Computed values

trigonal titanium iron silicide (TiFe3Si2) (P-3m1, trigonal), (0001) slab, non-spin-polarized
functional: r2SCAN
specific surface energy: 2.87 J m⁻²

(SF3)(BF4) (P-4), (102) surface
functional: r2SCAN+rVV10
specific surface energy: 0.08 J m⁻²

(20-21)-oriented hexagonal intermetallic Sc2Tc3Ru surface (P63/mmc, hexagonal)
functional: r2SCAN
specific surface energy: 2.45 J m⁻²

(310)-oriented orthorhombic Zn3TiGe2N6 surface (Pna21, orthorhombic)
functional: r2SCAN
remark: may be polar
specific surface energy: 1.79 J m⁻²

(010)-oriented orthorhombic Ra2SiO4 surface (Pnma, orthorhombic)
functional: r2SCAN
specific surface energy: 0.77 J m⁻²

(10-10)-oriented trigonal Sb2PTe3I3 surface (P31m, trigonal)
functional: r2SCAN+rVV10
specific surface energy: 0.41 J m⁻²

orthorhombic niobium vanadium oxide (Nb2VO4) (Pnnm, orthorhombic), (110) slab
functional: r2SCAN+U
specific surface energy: 1.81 J m⁻²

(100)-oriented orthorhombic LaY3Rh3PtSbTe3 surface (Amm2, orthorhombic)
functional: r2SCAN+rVV10
remark: may be polar
specific surface energy: 1.20 J m⁻²

(001)-oriented triclinic Ga3OCl5 surface (P-1, triclinic)
functional: r2SCAN+rVV10
specific surface energy: 0.12 J m⁻²

(5-4-13)-oriented rhombohedral intermetallic Fe8Sn surface (R-3, rhombohedral)
functional: r2SCAN
specific surface energy: 2.22 J m⁻²

(102)-oriented tetragonal KBa3Zr2Nb2O12 surface (P-4m2, tetragonal)
functional: r2SCAN
specific surface energy: 1.37 J m⁻²

hexagonal tungsten telluride (WTe) (P63/m, hexagonal), (21-30) slab
functional: r2SCAN+rVV10
specific surface energy: 0.19 J m⁻²

cubic niobium indium antimonide (Nb6InSb) (Pm-3, cubic), (201) slab
functional: r2SCAN
specific surface energy: 1.99 J m⁻²

Ta5W2Mo2B2 (Cmmm), (131) surface
functional: r2SCAN
specific surface energy: 3.25 J m⁻²

Y2CrO5 (Pnma), (210) surface
functional: r2SCAN
specific surface energy: 0.86 J m⁻²

(011)-oriented orthorhombic Ba4MgGe2N6 surface (Fddd, orthorhombic)
functional: r2SCAN
specific surface energy: 0.56 J m⁻²

(11-20)-oriented rhombohedral tungsten(VI) oxide surface (R3, rhombohedral)
functional: r2SCAN+U
remark: may be polar
specific surface energy: 0.83 J m⁻²

hexagonal nickel germanide (Ni3Ge) (P63/mmc, hexagonal), (10-10) slab, non-spin-polarized
functional: r2SCAN
specific surface energy: 1.75 J m⁻²

(01-12)-oriented rhombohedral NaTi2SbO6 surface (R3, rhombohedral)
functional: r2SCAN
remark: may be polar
specific surface energy: 1.19 J m⁻²

(213)-oriented tetragonal AgCuHgGeTe4 surface (I-4, tetragonal)
functional: r2SCAN
specific surface energy: 0.34 J m⁻²

monoclinic thallium nickel manganese oxide (Tl2NiMnO6) (P21/c, monoclinic), (100) slab
functional: r2SCAN+U
specific surface energy: 1.26 J m⁻²

(110)-oriented trirutile Cr2WO6 surface
functional: r2SCAN+U
specific surface energy: 1.28 J m⁻²

BaSn2S2 (P-3m1), (10-10) surface
functional: r2SCAN+rVV10
remark: perhaps lowered by a distortion
specific surface energy: 0.54 J m⁻²

(010)-oriented orthorhombic cadmium diarsenide surface (C2221, orthorhombic)
functional: r2SCAN
specific surface energy: 0.42 J m⁻²